Calculated properties

| Compound | System | Theory | Calculated band-gap energy [eV] |
|---|---|---|---|
| β-RbCO2 | (010) slab, t_film = 5.6 Å | DFT (r2SCAN) | 0.0 |